Simulation summary

Task: estimate the r²SCAN result for a Ga atom (bonded to 5 O at 1.87 to 2.11 Å) in non-crystalline In-Ga oxide of metal composition In:Ga = 1:5 (defect-free, quenched sample 5) (remark: such values missed their lab check; a learned potential made the glass; the sign means little, as η is near 1).
Answer: ⁷¹Ga C_Q 14.1 MHz and η$_{Q}$ 0.95